Calculated properties

single Ti adatom on 1 ML pseudomorphic Ti/Ta(110) by r2SCAN+rVV10 (remark: this method missed its lab check on metal adatoms; functionals disagree on its spin; the added element's arrangement is assumed) -> adatom binding energy relative to the free atom (negative = bound) -3.697 eV
isolated W adatom on a pseudomorphic Al monolayer on Ru(0001) by r2SCAN+rVV10 (remark: this method missed its lab check on metal adatoms; functionals disagree on its spin; the added element's arrangement is assumed) -> adatom binding energy relative to the free atom (negative = bound) -3.768 eV
single cobalt adatom on Cu(100) whose surface layer is a quarter Ni by DFT (PBEsol) (remark: the same calculation in r2SCAN+rVV10 missed its lab check on metal adatoms; the added element's arrangement is assumed) -> adatom binding energy relative to the free atom (negative = bound) -3.998 eV
isolated Cu adatom on W(110) under 1.5% biaxial compressive strain by r2SCAN+rVV10 (remark: this method missed its lab check on metal adatoms) -> adatom binding energy relative to the free atom (negative = bound) -3.905 eV
single Mo adatom on Mo(110) with 25% of the surface-layer atoms replaced by Ir by RPBE (remark: the same calculation in r2SCAN+rVV10 missed its lab check on metal adatoms; the added element's arrangement is assumed) -> adatom binding energy relative to the free atom (negative = bound) -4.901 eV
single molybdenum adatom on Co(0001) whose surface layer is a quarter Sn by RPBE (remark: the same calculation in r2SCAN+rVV10 missed its lab check on metal adatoms; the adatom is metastable, as it's lower once it enters or rearranges the surface; the added element's arrangement is assumed) -> adatom binding energy relative to the free atom (negative = bound) -3.314 eV
single Rh adatom on Rh(111) with 25% of the surface-layer atoms replaced by Pb by DFT (PBEsol) (remark: the same calculation in r2SCAN+rVV10 missed its lab check on metal adatoms; the added element's arrangement is assumed) -> adatom binding energy relative to the free atom (negative = bound) -4.804 eV
a single Pd adatom on bare TiN(100) by r2SCAN+rVV10 (remark: this method missed its lab check on metal adatoms; the program warned about an electronic state) -> adatom binding energy relative to the free atom (negative = bound) -2.822 eV
isolated Mo adatom on a pseudomorphic Cu monolayer on Ir(111) by DFT (PBEsol) (remark: the same calculation in r2SCAN+rVV10 missed its lab check on metal adatoms; the adatom is metastable, as it's lower once it enters or rearranges the surface; it's partly embedded in the top layer; the added element's arrangement is assumed) -> adatom binding energy relative to the free atom (negative = bound) -4.445 eV
single Al adatom on Al(111) with 25% of the surface-layer atoms replaced by Ge by r2SCAN+rVV10 (remark: this method missed its lab check on metal adatoms; the added element's arrangement is assumed) -> adatom binding energy relative to the free atom (negative = bound) -2.787 eV
single Al atom adsorbed on Ni(111) by RPBE (remark: the same calculation in r2SCAN+rVV10 missed its lab check on metal adatoms) -> adatom binding energy relative to the free atom (negative = bound) -3.489 eV
a single Ti adatom on bare Si(100), with buckled dimers (p(2×2)) by DFT (PBEsol) (remark: the same calculation in r2SCAN+rVV10 missed its lab check on metal adatoms) -> adatom binding energy relative to the free atom (negative = bound) -5.981 eV
isolated Ge atom adsorbed on the bare Ta termination of θ-TaN(0001) by rev-vdW-DF2 (remark: not checked against measurements) -> adatom binding energy relative to the free atom (negative = bound) -4.977 eV
single adatom of Ni on a one-layer-thick MoS2 sheet by r2SCAN+rVV10 (remark: this method missed its lab check on metal adatoms) -> adatom binding energy relative to the free atom (negative = bound) -3.271 eV
a single N adatom on Pt(111) by DFT (PBEsol) (remark: not checked against measurements) -> adatom binding energy relative to the free atom (negative = bound) -5.339 eV
single Ru adatom on bare wurtzite ZnO(10-10) by r2SCAN+rVV10 (remark: this method missed its lab check on metal adatoms; the adatom is metastable, as it's lower once it enters or rearranges the surface; functionals disagree on its spin) -> adatom binding energy relative to the free atom (negative = bound) -2.349 eV
Si on 1L 1T-HfS2 (one adsorbed atom) by DFT (PBEsol) (remark: not checked against measurements) -> adatom binding energy relative to the free atom (negative = bound) -3.249 eV
germanium adatom on graphene by r2SCAN+rVV10 (remark: not checked against measurements) -> adatom binding energy relative to the free atom (negative = bound) -0.499 eV
single Pt adatom on clean AlN(10-10) by DFT (PBEsol) (remark: the same calculation in r2SCAN+rVV10 missed its lab check on metal adatoms) -> adatom binding energy relative to the free atom (negative = bound) -4.469 eV
single Mn atom adsorbed on the pristine β-Si3N4(0001) surface by rev-vdW-DF2 (remark: the same calculation in r2SCAN+rVV10 missed its lab check on metal adatoms; the surface is metastable, as it has a lower form) -> adatom binding energy relative to the free atom (negative = bound) -4.255 eV
isolated Ir adatom on Ti(0001) under 1.5% biaxial tensile strain by RPBE (remark: the same calculation in r2SCAN+rVV10 missed its lab check on metal adatoms) -> adatom binding energy relative to the free atom (negative = bound) -7.655 eV
single Ru atom adsorbed on Hf(0001) by DFT (PBEsol) (remark: the same calculation in r2SCAN+rVV10 missed its lab check on metal adatoms) -> adatom binding energy relative to the free atom (negative = bound) -7.692 eV